Computed values

formula, case, theory, remark, result
As substituting for Si at the Σ5 (210)[001] symmetric tilt grain boundary in diamond-cubic Si, "substituting for Si on the boundary plane, charge +1, one solute atom per 0.99 nm²", DFT (r2SCAN), not checked against measurements; no finite-size charge correction, energy of the segregated solute minus that of the solute on a substitutional site in bulk Si -0.08 eV
"one Bi atom on free-standing nanoporous graphene with a F-terminated one-ring pore (6 C atoms removed, 6 rim atoms each bonded to one F)", -, HSE06+rVV10 on r²SCAN+rVV10 geometries, "not checked against measurements; a trap on the path costs more to leave; the highest hop lies on one face, not in the crossing", through-plane migration barrier across the sheet from the landing site 1.58 eV